At the r²SCAN+rVV10 level, Nb2CuLiS4 (space group Pmma, no. 51) shows a calculated density of 5.19 g cm⁻³, an E_hull (compound itself excluded from the hull) of 46 meV atom⁻¹ and an atomisation energy per atom of 5.16 eV/atom.

According to r²SCAN+rVV10, Cu2BaSe2 (space group Pnma, no. 62) has a shear modulus G of 33 GPa and an elastic modulus of 85 GPa.

At the DFT-r2SCAN level, UCdF6 (space group P-6, no. 174) shows an E_form of -3.4 eV/atom.

According to r²SCAN+D4, GeB2O3F2 (space group P31m) has a net magnetic moment μ of 0.0 μB/atom.

According to DFT-r2SCAN, KCs3O (space group P6_3/mmc, no. 194) has a net magnetic moment μ of 0.0 μB/atom.

At the DFT-r2SCAN level, InAuLu (space group P-62m, no. 189) shows a shear modulus G of 45 GPa and an elastic modulus of 117 GPa.

According to DFT-PBEsol, RhAu2AgO4 (space group C2/m, no. 12) has a net magnetic moment μ of 0.0 μB/atom.

At the r²SCAN+rVV10 level, PtO2 (space group P-31m, no. 162) (spin-unpolarized) shows an E_form of -0.6 eV/atom. Measurements on PtO2 (phase not stated) find a formation enthalpy of -133.3 kJ/mol.